Q: What does RPBE give for orthorhombic NiGe?
A: The average DOS within approximately ±0.4 eV of the Fermi level is 0.355 states/eV per atom.

Q: What does r2SCAN+rVV10 give for TaNb7C4N4 [C2] (+2.4% biaxial strain in the (001) plane, other dimensions held)?
A: The average DOS within approximately ±0.4 eV of the Fermi level is 0.551 states/eV per atom.